DFT (r2SCAN) run on Nb2WMo6 in C2/m finished: real part ε_1 of the complex permittivity for 633 nm light = -2.0, imaginary permittivity ε″ at 633 nm = 29
DFT (r2SCAN) run on Sc2Rh5SnSi2 in P4/mbm finished: real part ε_1 of the complex permittivity for 633 nm light = 6.7, imaginary permittivity ε″ at 633 nm = 15
DFT (r2SCAN) run on WRhIr4 in Cmmm finished: real part ε_1 of the complex permittivity for 633 nm light = -8.6, imaginary permittivity ε″ at 633 nm = 49
DFT (r2SCAN) run on LiDySn in P6_3mc finished: real part ε_1 of the complex permittivity for 633 nm light = 1.9, imaginary permittivity ε″ at 633 nm = 23
DFT (r2SCAN) run on LaCu3Au2 in P6/mmm finished: real part ε_1 of the complex permittivity for 633 nm light = -4.7, imaginary permittivity ε″ at 633 nm = 9.4
DFT (r2SCAN) run on Heusler TbCu2In finished: real part ε_1 of the complex permittivity for 633 nm light = 3.4, imaginary permittivity ε″ at 633 nm = 15
DFT (r2SCAN) run on Y12Cu6Ga in Im-3 finished: real part ε_1 of the complex permittivity for 633 nm light = -2.1, imaginary permittivity ε″ at 633 nm = 15
r2SCAN+rVV10 run on La2NiSe in Cmcm finished: real part ε_1 of the complex permittivity for 633 nm light = -0.77, imaginary permittivity ε″ at 633 nm = 11